We ran DFT (PBEsol) on the band of the antisymmetric deformation of CH3 bonded to N (the higher in wavenumber of 2 such; 3 modes per cell) at the reacting site after the step O-Hf(C5H5)(NMe2)2* → O-HfH(C5H5)(NMe2)* + MeN=CH2 (earlier: HfCp(NMe2)3 binds at O-H and loses NMe2 as HNMe2) on OH-terminated α-cristobalite SiO$_2$(101) with 4.9 single Si-OH groups per nm² (supercell cross-section 1.6 nm²) (remark: not checked against measurements; the product may have lower forms; rough, from few k-points) and found that its IR intensity per cell summed over both in-plane directions is 13 km/mol. We ran r2SCAN+rVV10 on the band of the symmetric C-H stretch of CH3 bonded to Si (3 modes per cell) at the reacting site after the step Si-H* + SiMe3Cl → Si-SiMe3* + HCl on Si(100)-(2×1)-H phase with all dimers doubly occupied as H–Si–Si–H (supercell cross-section 1.2 nm²) (remark: not checked against measurements; this method's intensities are noisy on Si and Ge, and weak ones by twofold or more; the product may have lower forms) and found that its integrated IR absorption intensity per cell, polarised along the surface normal is 8.9 km/mol.